Calculated properties

free-standing (110) slab of monoclinic (P21/c) HfO2 with 16 cation layers, clean surface
functional: one-shot HSE06 on r²SCAN+rVV10 orbitals and geometries
remark: not checked against measurements
surface energy σ (mean of both faces): 1.52 J m⁻²
energy above the bulk monoclinic (P21/c) polymorph: 224.2 meV per cation

Ga2O3 in the amorphous state, O atom (bonded to 3 Ga; 3.07 Å from the defect) at an O vacancy (charge +2; the missing O was bonded to 3 Ga; nearest metals Ga at 2.2 Å, Ga at 2.3 Å, Ga at 2.7 Å, Ga at 3.3 Å and Ga at 3.8 Å)
functional: LAK on r²SCAN geometries
remark: such values missed their lab check; a learned potential made the glass
¹⁷O QCC (C_Q): 5.76 MHz